We ran HSE06 on r2SCAN geometries on the 24 In atoms in low-density a-InGaZnO<sub>4</sub> model with ρ = 5.24 g·cm⁻³ (defect-free, quenched sample 3) (remark: such values missed their lab check, which had only other elements; a learned potential made the glass) and found that its avg. ¹¹⁵In QCC magnitude (C_Q, all sites) is 238 MHz, its ¹¹⁵In QCC C_Q (mean magnitude over the 15 atoms with an oxygen coordination number of 5) is 257 MHz and its ¹¹⁵In QCC C_Q (mean magnitude over the 7 atoms with an oxygen coordination number of 6) is 187 MHz.